Calculated properties

LiAgGa2Se3Te (space group P1) / PBEsol / energy of formation -0.6 eV per atom
ordered Hg0.4Cd0.6S0.8Se0.2 (space group #160) / PET-OMat-S (machine-learned potential) / energy of formation -0.4 eV per atom
MoSnPb (space group #46) / PET-OMat-S (machine-learned potential) / energy of formation 0.2 eV per atom
MgHf2In (space group #225) / PET-OMAD-S (machine-learned potential) / energy of formation 0.0 eV per atom